First-principles data

| crystal | symmetry | system | functional | remark | density of states within about 0.4 eV of the Fermi level [states/eV per atom] |
|---|---|---|---|---|---|
| Co2AlSi2 | P-3m1 | As substituting for Co, 16.7% As | PBEsol+SOC | - | 0.353 |
| Mo3TiTe8 | Cm | - | DFT (LDA) | - | 0.473 |
| ordered Hf0.5Zr1.5AlC | P3m1 | - | r2SCAN-L | - | 0.359 |
| Au4In3Sb | I4/mmm | Ag substituting for In (site 1 of 2), 1 in 12 | r2SCAN+SOC | doubtful | 0.321 |